First-principles data

Task: estimate the r2SCAN+rVV10 result for the band of the symmetric Si-C stretch of CH3 bonded to Si (one mode per cell) at the reacting site after the step O-H* + SiMe3(NMe2) → O-SiMe3* + HNMe2 on TMS-functionalized SiO2(101) (α-cristobalite, 2.4 OTMS and 2.4 OH per nm²) (in-plane cell area of 1.6 nm²) (remark: one of several forms of this termination; the product may have lower forms; less sure, as it couples to atoms that were held).
Answer: participation of the named motion in the band 79 %